First-principles data

Within RPBE on rescaled r²SCAN geometries, S trapped at a vacancy in W (space group Pm-3n) (the lowest of the inequivalent W sites, S next to 8 W) (remark: not checked against measurements) is found to have a binding energy Eb between the vacancy and the S interstitial (zero-point vibrations omitted, positive if binding is favourable) of 5.27 eV and a S–vacancy binding energy (relative to interstitial S, positive for attraction, with r2SCAN ZPE correction) of 5.31 eV.

Within r²SCAN+rVV10 on rescaled r²SCAN geometries, sulfur trapped by the silicon vacancy in hexagonal tantalum disilicide (space group P6_222) (S next to 5 Ta and 7 Si) (remark: not checked against measurements) is found to have a binding energy Eb between the vacancy and the S interstitial (zero-point vibrations omitted, positive if binding is favourable) of 6.32 eV and a S–vacancy binding energy (relative to interstitial S, positive for attraction, with r2SCAN ZPE correction) of 6.33 eV.

Within r²SCAN, S trapped at a vacancy of Si in Mo3Si (space group Pm-3n) (S next to 12 Mo) (remark: not checked against measurements) is found to have a binding energy Eb between the vacancy and the S interstitial (zero-point vibrations omitted, positive if binding is favourable) of 6.86 eV and an E_bind(S_i–vacancy) incl. ZPE (attraction positive) of 6.90 eV.

Sulfur trapped by the tantalum vacancy in cubic tantalum carbide (space group Fm-3m) (S next to 5 Ta and 6 C, host C displaced off the lattice sites) was studied in r²SCAN+rVV10 on rescaled r²SCAN geometries (remark: not checked against measurements; the small cell strains the interstitial, raising its energy), where its binding energy Eb between the vacancy and the S interstitial (zero-point vibrations omitted, positive if binding is favourable) equals 4.29 eV and its S–vacancy binding energy (relative to interstitial S, positive for attraction, with r2SCAN ZPE correction) equals 4.29 eV.

Within r²SCAN+rVV10 on rescaled r²SCAN geometries, sulfur trapped by the titanium vacancy in orthorhombic titanium disilicide (space group Cmcm) (S next to 8 Si) (remark: not checked against measurements) is found to have a binding energy Eb between the vacancy and the S interstitial (zero-point vibrations omitted, positive if binding is favourable) of 3.13 eV and a S–vacancy binding energy (relative to interstitial S, positive for attraction, with r2SCAN ZPE correction) of 3.15 eV.

Within r²SCAN, vacancy-trapped sulfur in cubic aluminum (space group Fm-3m) (S next to 9 Al) (remark: not checked against measurements) is found to have a binding energy Eb between the vacancy and the S interstitial (zero-point vibrations omitted, positive if binding is favourable) of 2.07 eV and an E_bind(S_i–vacancy) incl. ZPE (attraction positive) of 2.11 eV.